First-principles data

V2W3Cr2 (R-3m) was studied in r2SCAN, where its magnetic moment equals 0.00 μB per atom.
Within r2SCAN, CuZnAl (Imm2, #44) is found to have a resistivity times mean free path along worst axis of 25.4 ×10⁻¹⁶ Ω m².
Within r2SCAN, Cs₂OsO₂F₄ (I4/mmm, #139) is found to have a mean Bader basin volume (Cs) of 35.2 Å³, a mean Bader basin volume (Os) of 10.2 Å³, a mean Bader basin volume (O) of 17.4 Å³ and a mean Bader basin volume (F) of 16.0 Å³.
Within r2SCAN, V5Mn4Ru (P4/mmm) is found to have an interband ε2 (0.5 eV) of 47, an interband ε2 (0.75 eV) of 45, an interband ε2 (1 eV) of 39, an interband ε2 (1.25 eV) of 27, an interband ε2 (1.5 eV) of 26 and an interband ε2 (2 eV) of 21.
C₁₅H₁₂Ag₂N₄O₆S (P-1, #2) was studied in r2SCAN+rVV10, where its nearest neighbours (C–H) equals 1.08 Å, its nearest neighbours (O–N) equals 1.24 Å, its nearest neighbours (C–N) equals 1.32 Å, its nearest neighbours (C–C) equals 1.37 Å, its nearest neighbours (C–S) equals 1.78 Å and its nearest neighbours (Ag–N) equals 2.27 Å.
YMgAg (Pnma, #62) was studied in r2SCAN, where its electrons per atom (filled shells, Y 4d) equals 2.3, its band centre from the Fermi level (filled shells, Y 4d) equals -1.62 eV, its electrons per atom (filled shells, Ag 4d) equals 9.8 and its band centre from the Fermi level (filled shells, Ag 4d) equals -5.42 eV.
Sc5Al2Bi2 (Cmce) was studied in r2SCAN, where its mean Bader basin volume (Sc) equals 13.3 Å³, its mean Bader basin volume (Al) equals 31.9 Å³ and its mean Bader basin volume (Bi) equals 41.2 Å³.
Within r2SCAN, Sr₃Pd₆As₄P₂ (Immm, #71) is found to have a colour CIELAB (L*) of 73, a colour CIELAB (a*) of 6, a colour CIELAB (b*) of 4 and a colour CIELAB (C*) of 8.
RbLiMnCl₄ (P2₁/m, #11) was studied in r2SCAN+U+rVV10, where its electrons per atom (filled shells, Rb 4p) equals 6.0, its band centre from the valence band top (filled shells, Rb 4p) equals -9.02 eV, its electrons per atom (filled shells, Mn 3d) equals 5.2, its band centre from the valence band top (filled shells, Mn 3d) equals -2.59 eV, its electrons per atom (filled shells, Cl 3p) equals 5.7 and its band centre from the valence band top (filled shells, Cl 3p) equals -1.74 eV.
Within r2SCAN, W₅Mo₇ (P2/m, #10) is found to have a resistivity times mean free path along worst axis of 7.77 ×10⁻¹⁶ Ω m².
Ni2Cu3Au4 (C2/m) was studied in r2SCAN, where its absorption of a small sphere in water (400 to 700 nm) equals 20 μm²/μm³ and its absorption of a small sphere in water (700 to 1350 nm) equals 4.7 μm²/μm³.
Ba₂ScGaTe₅ (Cmc2₁, #36) was studied in r2SCAN+rVV10, where its quadrupole coupling size (Ga) equals 16.1 MHz and its highest NQR line (Ga) equals 8.54 MHz.
Within r2SCAN, AgB₄O₆F (C2, #5) is found to have a bulk over shear modulus of 2.05, a longitudinal sound speed of 4.55 km/s, a transverse sound speed of 2.47 km/s, a mean sound speed of 2.76 km/s, a Debye temperature of 363 K and a minimum lattice thermal conductivity of 1.0 W/(m K).
NaTl₂ScCl₆ (P2₁/c, #14) was studied in r2SCAN+rVV10, where its field gradient Vzz (Na) equals -0.075 ×10²¹ V/m², its field gradient's asymmetry (Na) equals 0.45, its quadrupole coupling size (Na) equals 0.190 MHz, its highest NQR line (Na) equals 0.098 MHz, its field gradient Vzz (Tl) equals -3.55 ×10²¹ V/m² and its field gradient's asymmetry (Tl) equals 1.
Sc₄AuCBi (Cmcm, #63) was studied in r2SCAN, where its mean Bader charge (Sc) equals 1.58 e, its mean Bader charge (Au) equals -2.29 e, its mean Bader charge (C) equals -2.26 e and its mean Bader charge (Bi) equals -1.78 e.
Zr₂Mn₂Sn (Cmmm, #65) was studied in r2SCAN, where its states at the Fermi level per eV per atom of its element (Zr 4d) equals 0.94, its states at the Fermi level per eV per atom of its element (Mn 3d) equals 0.52, its states at the Fermi level per eV per atom of its element (Sn 5s) equals 0.050 and its states at the Fermi level per eV per atom of its element (Sn 5p) equals 0.23.